jeppeite (K<sub>2</sub>Ti<sub>6</sub>O<sub>13</sub>) by HSE06 → calculated least direct gap 4.56 eV, calculated band gap with spin-orbit coupling 4.50 eV [measured: band gap 3.5 eV (powder)]
LiFeMo<sub>2</sub>O<sub>8</sub> (space group P-1, #2) by r2SCAN+U → mean Bader basin volume (Li) 3.4 Å³, mean Bader basin volume (Fe) 7.5 Å³, mean Bader basin volume (Mo) 10.4 Å³, mean Bader basin volume (O) 16.0 Å³
Sr<sub>3</sub>Ir<sub>4</sub>Si<sub>4</sub> (space group I-43m, #217) by r2SCAN → unscreened plasma energy of free electrons 2.22 eV, lowest plasmon 16.38 eV, sunlight absorbed by an opaque piece 52 %, daylight through a 10 nm film 40 %, mean interband ε2 from 800 to 2500 nm 29
Pd<sub>5</sub>Ag<sub>4</sub>Zn (space group P4/mmm, #123) by r2SCAN → colour CIELAB (L*) 79, colour CIELAB (a*) 0.00, colour CIELAB (b*) 4, colour CIELAB (C*) 4
ZrRhPtIn (space group I-4m2, #119) by r2SCAN → interband ε2 (0.5 eV) 47, interband ε2 (0.75 eV) 33, interband ε2 (1 eV) 27, interband ε2 (1.25 eV) 23, interband ε2 (1.5 eV) 22, interband ε2 (2 eV) 26
C14H12CuN4O4 (space group C2/c) by r2SCAN+rVV10 → nearest neighbours (N–H) 1.03 Å, nearest neighbours (C–H) 1.08 Å, nearest neighbours (C–O) 1.25 Å, nearest neighbours (C–N) 1.33 Å, nearest neighbours (C–C) 1.36 Å, nearest neighbours (Cu–O) 1.95 Å
Hf<sub>4</sub>Co (space group I4/m, #87) by r2SCAN → magnetisation 0.17 T, spin polarisation at Fermi level 11 %
La<sub>3</sub>SnTe<sub>2</sub> (space group C2/c, #15) by r2SCAN+rVV10 → elastic constant (C44) 49.3 GPa, elastic constant (C55) 48.2 GPa, elastic constant (C66) 32.9 GPa, elastic constant (C15) -21.0 GPa, elastic constant (C25) 21.8 GPa, elastic constant (C35) 0.9 GPa